Crystal & System & Functional & Remark & Result \\
\hline
wurtzite-type GaN with magnesium substituted on 25% and germanium on 25% of the cation sites & fully relaxed, single Ga24Mg12Ge12N48 SQS & r2SCAN meta-GGA & not checked against measurements & longitudinal sound speed along c at open circuit 8.02 km/s \\
slab model of the cubic HfO2 (111) surface (Fm-3m, free-standing, 4 cation layers) & adsorbates: none, symmetry: constrained & LDA on r2SCAN+rVV10 geometries & not checked against measurements; keeps its phase only while its symmetry is held & surface energy (mean of both faces) 1.30 J/m2; energy relative to the bulk monoclinic (P21/c) phase 611.9 meV per cation; magnitude of the difference between its faces' vacuum levels 0.00 eV \\
layered hexagonal GaN co-doped with 4.17 cat% Mg and 4.17 cat% Hf, held flat & fully relaxed, single Ga44Mg2Hf2N48 SQS & DFT-LDA & not checked against measurements & lattice constant a 3.307 Å; lattice constant c 4.642 Å \\
gas-phase reaction GaCl(NMe2)2 → GaCl(NMe2) + NMe2 & - & PBE0-D3(BJ) & - & Ga-N distance to the leaving ligand in the reactant 1.800 Å; total Wiberg-Mayer bond order to the leaving ligand 0.96; relaxed force constant of the bond that breaks 389 N/m; Bader charge on the leaving ligand in the reactant -0.51 e; electronic dissociation energy to unrelaxed fragments 305 kJ/mol \\